First-principles data

PBEsol0 predicts that Pt2SnTiS8 (space group P3m1) has a calculated widest gap in the density of states around EF of 1.331 eV and a calculated HOMO-LUMO gap of 1.331 eV.
TASK gives a zirconium-on-tungsten substitution (site 2 of 2) in monoclinic tungsten trioxide (space group P2_1/c) (1 in 8) (remark: doubtful: the cells may differ in a second way, such as a distortion that only some of them made, so their differences needn't come from the stated change) a calculated widest gap in the density of states around EF of 2.256 eV. In experiments on undoped WO3 (monoclinic, P21/c), the band gap is 2.8 eV.
HSE predicts that the neutral indium self-interstitial in InYSe3 (space group R-3) (30-atom cell) has a calculated widest gap in the density of states around EF of 0.977 eV and a calculated HOMO-LUMO gap of 0.000 eV.
GGA-PBEsol gives a sulfur-on-phosphorus substitution (next to 1 Al, 1 Ga and 2 In) in Al2Ga3In3P8 (space group Pmm2) (1 in 16) a calculated widest gap in the density of states around EF of 1.052 eV and a calculated HOMO-LUMO gap of 0.000 eV.